Q: What does PBEsol ΔSCF on r2SCAN+rVV10 geometries give for a surface Mo atom (bonded to 10 Mo, and to C and O of the adsorbate; 0.1 Å above the adsorbate-free surface's top heavy atom) beside reacted COS (split into CO (on Mo) and S (on Mo)) on bare Mo(110) (coverage 0.89 per nm²) (remark: its lab check passed, but had no case like this; other products may be lower)?
A: The core-level Mo 3d5/2 binding energy (from the Fermi level, calibrated to one measured line) is 227.82 eV and the core-level Mo 3d5/2 binding-energy shift (relative to the substrate's own line) is -0.07 eV.

Q: What does r2SCAN with a full core hole give for an O atom (neighbours Zn at 1.96 Å (which has 4 O), Zn at 1.98 Å (4 O), In at 2.06 Å (5 O), Zn at 2.34 Å (5 O)) in non-crystalline In-Zn oxide of metal composition In:Zn = 1:3 (no defects, quench #4, broadening = 1 eV, energy calibrated to expt. ZnO peak) (remark: not checked against measurements; a learned potential made the glass)?
A: The peak cross-section of the O K-edge absorption (1st of 3 peaks) is 1.26 Mb, the peak cross-section of the O K-edge absorption (2nd of 3 peaks) is 0.53 Mb and the peak cross-section of the O K-edge absorption (3rd of 3 peaks) is 0.44 Mb.

Task: estimate the PBEsol result for carbon incorporated on the aluminum sublattice in corundum (aluminium oxide) (neutral, off-center C, 1 unpaired electron).
Answer: distance from C to O (the 3 nearest O among the neighbors of C and of its starting site) 1.41 Å, stretching force constant between C and O (the 3 nearest O among the neighbors of C and of its starting site) 14.9 eV/Å², distance from C to O (the 4th to 6th nearest O among the neighbors of C and of its starting site) 2.61 Å and stretching force constant between C and O (the 4th to 6th nearest O among the neighbors of C and of its starting site) 0.1 eV/Å²

Q: What does r2SCAN+rVV10 give for restructured a-Si3N4 with NH2 and NH groups after adsorption of 6.9 HCl molecules per nm² (periodic surface cell, 1.16 nm² in area) (remark: a rebuilt layer, which a real surface needn't reach; from a provisional projection; one patch of a glass that a learned potential made)?
A: The mean ICOHP of the intact back bonds to Si before the modification (surface N bonded to 2 H of the added atoms) is -7.53 eV and the mean ICOHP of the intact back bonds to Si after the modification (surface N bonded to 2 H of the added atoms) is -6.26 eV.

Task: estimate the RPBE-D3//r2SCAN+rVV10 result for AlMe2Cl adsorbed on graphite(0001) (coverage 0.77 × 10¹⁴ cm⁻², molecular state) (remark: not checked against measurements; counts from the monomer, though the vapour can be largely dimers).
Answer: adsorption energy (negative if bound) -0.51 eV

Task: estimate the HSE06 result for Si on Hf's site in HfZrO4 (Pc) (an ordered alloy, in its lowest form at each charge) (remark: the supercell may bias an open shell's anisotropy; not checked against measurements).
Answer: lowest principal value of the elastic dipole (positive if it expands the crystal) (charge +1, Fermi level at the valence band top) 1.8 eV, middle principal value of the elastic dipole (positive if it expands the crystal) (charge +1, Fermi level at the valence band top) 9.4 eV and highest principal value of the elastic dipole (positive if it expands the crystal) (charge +1, Fermi level at the valence band top) 13.2 eV

Task: estimate the LAK on r2SCAN geometries result for an O atom (bonded to 2 In and 2 Zn at 2.04 to 2.19 Å) in amorphous InGaZnO4 of low density (5.53 g/cm³) (defect-free, quenched sample 3) (remark: such values missed their lab check; a learned potential made the glass).
Answer: quadrupole coupling C_Q of ¹⁷O 2.85 MHz

Task: estimate the B2GP-PLYP-D3(BJ)//ωB97X-D3(BJ) result for the gas-phase ion-pair formation e⁻ + Si(CH2SiMe3)Cl3 → Si(CH2SiMe3)Cl2⁺ + Cl⁻ + e⁻ (remark: not checked against measurements).
Answer: thermochemical threshold energy at 0 K 7.88 eV

Q: What does scalar-relativistic r2SCAN give for the hydrogen–bromine neutral-atom pair in isolation (most stable electronic state found, E = 0 for the dissociated atoms) (remark: not checked against measurements)?
A: The interaction energy (0.25 Å apart) is 447.9 eV, the interaction energy (0.3 Å apart) is 295.3 eV, the interaction energy (0.35 Å apart) is 205.7 eV, the interaction energy (0.4 Å apart) is 149.1 eV, the interaction energy (0.45 Å apart) is 111.0 eV and the interaction energy (0.5 Å apart) is 83.62 eV.

Q: What does r2SCAN+rVV10 give for one HCl molecule in amorphous hydrogenated silicon carbonitride (a-SiCN:H) containing 21 at.% hydrogen (Si46N32C26H28 model) (at rest in the deepest energy well of a single cell, centered 2.33 Å from the closest atom of the undisturbed matrix, with a closest H–H contact of 1.31 Å) (remark: the glass is a bond-switching model; for the intact gas, which may also react with the glass)?
A: The Bader charge of the molecule is -0.07 e, the bond length in the molecule is 1.329 Å, the largest displacement of an atom of the glass is 0.19 Å and the strain energy of the glass is 0.10 eV.

Task: estimate the PBEsol + Landauer transport result for Co at the Σ11 (113)[1-10] symmetric tilt grain boundary in fcc Ir (solute in place of Ir, solute density per area 8.16 nm⁻²) (remark: the same calculation in r2SCAN missed its lab check on pure metals' clean boundaries; what a magnetic solute adds depends strongly on the functional; may not be converged).
Answer: specific resistance added to the clean boundary's 0.127 fΩ m², specific resistance 0.406 fΩ m², mean electron reflection probability 45.4 % and Landauer conductance per area 1.118 ×10¹⁵ S/m²

Q: What does HSE06 ΔSCF give for a Hf atom (bonded to 6 O at 2.00 to 2.32 Å; 0.0 Å from the defect's centre; 2.0 Å into the amorphous HfO2 from the interface) at a regular Hf atom (as a self-trapping site) (charge -2; 2.0 Å into the amorphous HfO2 from the interface) in a stack of amorphous HfO2 on amorphous SiO2 (remark: atoms' shifts narrowly missed their lab check; one small model of the interface; includes a wider rearrangement of the stack; the frozen core made Hf's shifts 21% too large in test molecules)?
A: The core-level Hf 4f binding-energy shift (relative to the same atom without the defect) is -2.24 eV.

Q: What does r2SCAN on r2SCAN+rVV10 geometries give for a Cl atom (bonded to Mo) of intact adsorbed MoO2Cl2 on bare (0001)-oriented cobalt surface (at a coverage of 1.19/nm²) (remark: partly dissociated, with a bond stretched by over 18%; at best metastable, as a reacted form is lower)?
A: The Bader charge of Cl (ground state) is -0.53 e, the Bader charge of Cl (with the core hole, counting its charge) is 0.04 e and the adsorbate's gain of Bader electrons with the core hole (which overstates the charge transfer) is 0.77.

Q: What does r²SCAN give for an O atom (of a hydroxyl; neighbours Zn at 2.00 Å (which has 4 O), In at 2.28 Å (5 O), In at 2.42 Å (3 O); H at 0.979 Å; 0.98 Å from the defect) at interstitial H (charge -1; as a hydroxyl; nearest metals Zn at 2.5 Å, Zn at 2.6 Å, In at 2.7 Å, In at 2.8 Å and Zn at 2.9 Å) in In-Ga-Zn oxide (amorphous, 1:1:4 metal atomic ratio) (remark: such values missed their lab check; a learned potential made the glass; it may ionize in a larger cell; metals trap two of the electrons, and in HSE06 such forms are almost never as stable as charge +1)?
A: The quadrupole coupling C_Q of ¹⁷O is -5.63 MHz and the field-gradient asymmetry η is 0.22.

Task: estimate the r2SCAN+rVV10 result for a free-standing (100) film of 4 cation layers cut from α-PbO2-type (Pbcn) GeO2 (indexed on a 4.3 × 5.3 × 4.8 Å cell, bare) (remark: not checked against measurements).
Answer: mean cation Bader charge in cation layer 1 (counted from the surface, mean of both faces) 2.46 e and mean cation Bader charge in cation layer 2 (counted from the surface, mean of both faces) 2.58 e

Task: estimate the a collision-limit estimate on CCSD(T)//PBE0-D3(BJ) result for the gas-phase reaction AlCpCl2 → AlCl2 + Cp (remark: not checked against measurements).
Answer: log10 of an upper bound on the high-pressure rate constant in s⁻¹ (200 °C) -17.3, log10 of an upper bound on the high-pressure rate constant in s⁻¹ (300 °C) -10.9 and log10 of an upper bound on the high-pressure rate constant in s⁻¹ (400 °C) -6.4